When the reaction MoCp(NO)* → Mo(NO)* + (Cp)* on Mo(111) is calculated with harmonic transition-state theory on rev-vdW-DF2 (remark: this method missed its lab check on barriers; a reactant or product has no intact minimum), the log10 of the reverse rate coefficient in s⁻¹ per surface site at 300 °C, for unit coverages of the reacting species is 8.4. When the step in which adsorbed CH₂CH₂I and adsorbed O react to give adsorbed CH₂ICH and adsorbed OH on Ru(0001) is calculated with harmonic transition-state theory on RPBE//rev-vdW-DF2 (remark: only an estimate, as no saddle converged; a reactant or product has no intact minimum), the log10 of the reverse rate coefficient in s⁻¹ per surface site at 300 °C, for unit coverages of the reacting species is 9.8. When the reaction CHNH* → CH* + NH* on Si-terminated tetragonal MoSi2(112) is calculated with harmonic transition-state theory on optB88-vdW//rev-vdW-DF2 (remark: the same calculation in rev-vdW-DF2 missed its lab check on barriers; the surface itself rearranges), the log10 of the reverse rate coefficient in s⁻¹ per surface site at 300 °C, for unit coverages of the reacting species is -4.7. When the reaction step from Al(CH₃)₃Cl* and Rh(CO)₂* to Al(CH₃)₂Cl* and Rh(CH₃)(CO)₂* on the Rh(111) facet is calculated with harmonic transition-state theory on rev-vdW-DF2 (remark: this method missed its lab check on barriers; the barrier may be too low, as DFT didn't follow the whole path; only an estimate, as no saddle converged), the log10 of the reverse rate coefficient in s⁻¹ per surface site at 300 °C, for unit coverages of the reacting species is 1.1. When the reaction SiIN(CH3)2* → N(CH3)2* + SiI* on Si/Ti-terminated C54-TiSi2(131) (axes a < b < c) is calculated with harmonic transition-state theory on r2SCAN+rVV10//rev-vdW-DF2 (remark: the same calculation in rev-vdW-DF2 missed its lab check on barriers; the surface itself rearranges; the barrier may be far too high, as the path may not begin at the reactant's lowest pose), the log10 of the reverse rate coefficient in s⁻¹ per surface site at 300 °C, for unit coverages of the reacting species is 2.6. When the reaction AlI₃* + CoCl₂* → AlClI₃* + CoCl* on the Al/Co-terminated CoAl(110) surface is calculated with harmonic transition-state theory on rev-vdW-DF2 (remark: this method missed its lab check on barriers; the program warned about an electronic state; close to its periodic image, so may depend on the cell's size; only an estimate, as no saddle converged), the log10 of the reverse rate coefficient in s⁻¹ per surface site at 300 °C, for unit coverages of the reacting species is 12.2.